According to GGA-PBEsol, F_O in Y2BiO2 (I4/mmm) (at a (001) biaxial strain of -0.75% (ordered structure's axes), site fraction 1/10) has an electronic density of states near the Fermi level (within about 0.4 eV) of 0.120 states/eV per atom.
At the r2SCAN+rVV10 level, HfTiC2 (R-3m) shows an electronic density of states near the Fermi level (within about 0.4 eV) of 0.138 states/eV per atom.
According to r2SCAN meta-GGA, a neutral Ti vacancy in TiReSi (P-62m) (27-atom cell) has an electronic density of states near the Fermi level (within about 0.4 eV) of 0.465 states/eV per atom.
According to vdW-DF-C09, a neutral O vacancy (next to 2 Ti) in Sr2TiTaO6 (P4/mmm) (30-atom cell) has an electronic density of states near the Fermi level (within about 0.4 eV) of 0.280 states/eV per atom.